radium manganese oxide (RaMnO3) [P6_3/mmc, hexagonal] by r²SCAN -> crystallographic density D_x 7.61 g/cm^3, decomposition energy (negative if stable) -47 meV atom⁻¹, cohesive energy (E_coh) 5.21 eV/atom
intermetallic YZr3In2 [P4/mmm, tetragonal] by r²SCAN -> V/N 23.9 Å^3/atom
intermetallic Ti2V2W2Zn [P4/mmm, tetragonal] by r²SCAN -> total magnetic moment per atom 0.00 μ_B/atom
RbTlZnSiTe4(1 1 -2) surface [C2/c, monoclinic] by r²SCAN -> γ_surf 0.14 J/m²
(OF2)(SF6) [P2_1, monoclinic] by r²SCAN+rVV10 -> crystallographic density D_x 2.55 g/cm^3, decomposition energy (negative if stable) 33 meV atom⁻¹, cohesive energy (E_coh) 2.67 eV/atom
K6Ta3Nb3O12(BO3)4 [P-62m], (0001) surface by r²SCAN (remark: may be polar) -> γ_surf 1.03 J/m²
CrHf2Ge2TaN8 [P2221] by r²SCAN -> bulk modulus B 235 GPa
KBa2V4Si2N11 [P4bm], (001) surface by r²SCAN (remark: may be polar) -> γ_surf 1.47 J/m²
intermetallic CoZn [C222_1, orthorhombic] by r²SCAN -> heat of formation -0.03 eV/atom
α-Fe2O3 by r²SCAN -> maximum local magnetic moment 3.70 Bohr magnetons, net magnetization 0.00 T, magnetic energy difference ΔE = E_other − E_FM (lowest-energy other order) -398 meV per magnetic atom; vs experiment: ordered moment 4.9 μB (hematite, for Fe, bulk), saturation magnetisation 0.00276 T (hematite (α), weak parasitic ferromagnetism, approximate)
PdPtBe2 [P4/mmm] by r²SCAN -> heat of formation -0.68 eV/atom
CuSF [P-1, triclinic] by r²SCAN -> heat of formation -0.97 eV/atom